First-principles data

MgSn2O3 (space group P2_1/m, monoclinic), +2.4% uniaxial strain parallel to [010] by r²SCAN+rVV10 → calculated Eg 1.66 eV
InGaO3 (space group R-3, rhombohedral), +1.6% axial strain along [0001] at fixed cross-section by HSE06+D3(BJ) → calculated Eg 3.32 eV; vs lab value: unstrained InGaO3 (β-Ga2O3 type, C2/m): band gap = 3.3 eV (approximate)
3R-MoS2 (space group R3m) by PBE+D3(BJ) → calculated Eg 0.77 eV
ReMoO6 (space group Amm2) by PBE → calculated Eg 0.00 eV